Within r2SCAN+rVV10//rev-vdW-DF2, Br* on Mo(111) (remark: the same calculation in rev-vdW-DF2 missed its lab check on binding energies) is found to have a harmonic free energy of adsorption at 10 Pa (200 °C) of -3.34 eV, a harmonic free energy of adsorption at 10 Pa (300 °C) of -3.14 eV and a harmonic free energy of adsorption at 10 Pa (400 °C) of -2.94 eV.